{"compound": "Ba2SrCu6Ga3", "space_group": "C2/m", "method": "DFT (LDA)", "theoretical band-gap energy [eV]": 0.00}
{"compound": "1T-hafnium(IV) selenide", "space_group": "P-3m1", "method": "PET-MAD-S 1.6+D3(BJ) (machine-learned potential)", "isotropic average of the lattice thermal conductivity tensor at room temperature [W/m·K]": 5.881, "phonon thermal conductivity κph in the plane normal to c at room temperature [W/m·K]": 8.001, "phonon thermal conductivity along the c-axis at room temperature [W/m·K]": 1.642, "average κL at room temperature (isotopically pure) [W/m·K]": 5.934}
{"compound": "BiTeS", "space_group": "C2/m", "system": "+3.6% strain along [010], no Poisson relaxation", "method": "DFT-PBEsol", "remark": "doubtful", "strain energy per atom [meV/atom]": 6.100}
{"compound": "TiTa4", "space_group": "R-3m", "method": "DFT-HSE06", "formation energy from the elements [eV/atom]": 0.05}
{"compound": "Ga2Al2PAs3", "space_group": "Cm", "method": "mTASK", "theoretical minimum vertical band gap [eV]": 1.992}
{"compound": "ScAlN2", "space_group": "P3m1", "system": "at 2.5 GPa", "method": "evGW0@r2SCAN", "theoretical band-gap energy [eV]": 4.59}
{"compound": "Ca2Sn3O8", "space_group": "C2/m", "method": "mBEEF", "volume [Å³/atom]": 14.1}
{"compound": "ScAl4N5", "space_group": "I4/m", "method": "DFT-PBEsol", "volume [Å³/atom]": 8.9}
{"compound": "Cd2HgZnTe4", "space_group": "R3m", "method": "Stillinger-Weber (force field)", "frequency of the lowest Γ-point optical mode (negative values denote imaginary frequencies) [cm-1]": 31.02}
{"compound": "CaBi2HfO6", "space_group": "R3", "system": "ε_biax = -3.6% in the (0001) plane, all other strains zero", "method": "DFT-PBEsol", "theoretical minimum vertical band gap [eV]": 3.179}
{"compound": "Ti2TaW3", "space_group": "P3m1", "method": "EAM (force field)", "volume [Å³/atom]": 16.9}
{"compound": "Au2Cu2SnBi", "space_group": "I4mm", "method": "MACE-MPA-0 (machine-learned potential)", "volume [Å³/atom]": 19.9}
{"compound": "Ba2PdSe", "space_group": "R-3m", "method": "PET-OMat-S (machine-learned potential)", "remark": "without LO-TO splitting", "highest-frequency Γ mode without LO–TO splitting [cm-1]": 115}
{"compound": "SrCu2GeP", "space_group": "I4mm", "method": "DFT-PBEsol", "elastic stiffness constant C33 [GPa]": 154.7, "elastic stiffness constant C44 [GPa]": 71.73, "ħω_p (directional average) [eV]": 4.529, "ωp (basal plane) [eV]": 4.771, "c-axis Drude plasma frequency [eV]": 4.002, "(ρλ)_avg over directions [10⁻¹⁶ Ω m²]": 18.20}
{"compound": "InB4PSb3As", "space_group": "P1", "method": "GW (G0W0@HSE06)", "theoretical band-gap energy [eV]": 1.36}
{"compound": "Hf2ZrPtS8", "space_group": "C2/m", "method": "DFT-HSE06", "formation energy from the elements [eV/atom]": -1.35}